DFT results

Sc3Ga2AlN6 (space group Cm, No. 8), at 12 GPa | r2SCAN+D3(BJ) | direction-averaged hole mass m_h (harmonic mean): 0.599 m_e
VS2 (vanadium disulfide), 2D sheet, +3% biaxial strain in its plane | r2SCAN meta-GGA | theoretical bandgap: 0.27 eV